compound	case	theory	remark	log10(R_Ru(0001)/R_SiO2) for uptake at 150 °C	log10(R_Ru(0001)/R_SiO2) for uptake at 250 °C	log10(R_Ru(0001)/R_SiO2) for uptake at 350 °C
bare Ru(0001) versus amorphous SiO2 with 4.1 OH per nm²	initial uptake of triethylaluminium with no inhibitor, precursor at 10 Pa	transition-state theory on r2SCAN+rVV10 (no better than guessing on published processes)	this method missed its lab check on sticking probabilities; first steps on ideal surfaces, not a film's selectivity; one patch of a glass that a learned potential made; the slab has a lower form; this approach missed its lab check on selectivity; uptake on Ru(0001) may be too high	0.0	0.0	0.0